Simulation summary

Li2TaSbO6 [R3], +4.5% shear strain between [0001] and [11-20] | LDA | computed E_gap 2.92 eV
CsCl-type CoFe | PBE (remark: doubtful) | average vF 3.431 10⁵ m/s
BaSrZr2O6 [Imm2], at 8 GPa | HSE06@PBE | computed smallest direct gap 5.579 eV
ordered Ge0.25Si0.75 [Cmcm], +3% uniaxial strain along [001] | PBEsol | mean atomic volume 21.1 A^3/atom
GeSi2N4 [R3m], at 4 GPa | GFN1-xTB (tight binding) (remark: doubtful) | hole effective mass (harmonic mean over directions) 3.023 m₀
fluorite-type SnO2 [Fm-3m] | rigid-ion Morse (force field) | wavenumber of the lowest-lying optical phonon at the Brillouin zone centre (negative if imaginary) 269.9 1/cm
BaSrZr2S6 [P-6m2], at 2 GPa | PBEsol | computed E_gap 0.00 eV
WSO6 [P4/mmm] | PBEsol | formation energy from the elements -1.18 eV atom⁻¹